{"compound": "4H-SiC", "space_group": "P63mc", "system": "Si on C's site next to interstitial O, 4H polytype, charge -1, spin 1/2, on the hexagonal site of C, about Cs symmetry, nucleus: Si with 4 C at 1.88 to 1.89 Å, 4.89 Å from the atom with the most spin", "method": "DD-PBE0 on HSE06 geometries", "remark": "this charge is never the stable one; the isotropic part lacks core polarization", "isotropic hyperfine constant a(²⁹Si) [MHz]": -26.8, "axial component b of the ²⁹Si hyperfine tensor (A∥ = a + 2b) [MHz]": -2.23}
{"compound": "silicon (Si)", "system": "complex formed by a substitutional Ga dopant and a substitutional Au dopant, charge 0, spin 1, about C3v symmetry, nucleus: Si with 4 Si at 2.34 to 2.36 Å, 3.91 Å from the atom with the most spin, mean of 6 alike", "method": "r2SCAN on HSE06 geometries", "remark": "the ground state is unsure; the isotropic part lacks core polarization", "isotropic hyperfine constant a(²⁹Si) [MHz]": -6.24, "axial component b of the ²⁹Si hyperfine tensor (A∥ = a + 2b) [MHz]": -1.88}